With r2SCAN meta-GGA, we obtain for an O atom (bonded to 2 In, 1 Ga and 1 Zn; 3.56 Å from the defect) at an O vacancy (charge 0; the missing O was bonded to 1 In and 2 Ga; nearest metals Ga at 1.4 Å, Ga at 1.5 Å, In at 2.3 Å, In at 3.3 Å and In at 3.7 Å) in amorphous InGaZnO4 (cooled at 270 K/ps) (remark: such values missed their lab check; a learned potential made the glass; includes a lasting rearrangement of the glass) a quadrupole coupling C_Q of ¹⁷O of 2.86 MHz and a field-gradient asymmetry η of 0.43.